Calculations on Si_i near the SiO2/Si3N4 interface (6.6 Å into the amorphous Si3N4 from interface 2, bonded to 4 N at charge +4, bonded to 1 H + 2 N + 1 Si at charge -2) with r²SCAN (remark: one site in one model; shallow levels aren't counted; includes a wider rearrangement of the stack; the defect moves or rebonds away from this site) yield a stable charge with the Fermi level at the VBM of amorphous Si3N4 of 4 e and a stable charge with the Fermi level at the CBM of amorphous Si3N4 of -2 e.